DFT results

Li3TaSe2Te2 (F-43m) by PBEsol => configurational energy (Cmm2 ordering taken as zero) 3.350 meV/atom